Task: estimate the r2SCAN+rVV10 result for AuIn₂Se₄ (I-4).
Answer: real permittivity ε′ at 633 nm 6.3 and Im(ε) at 633 nm 1.4

Task: estimate the r2SCAN result for Ir₄InSb₁₂ (Im-3).
Answer: number of 5d electrons per iridium atom in filled states 8.1, centre of gravity of the occupied Ir 5d states with respect to the Fermi energy -3.69 eV, number of 5s electrons per indium atom in filled states 1.7, centre of gravity of the occupied In 5s states with respect to the Fermi energy -4.61 eV, number of 5p electrons per indium atom in filled states 1.3 and number of 5s electrons per antimony atom in filled states 1.7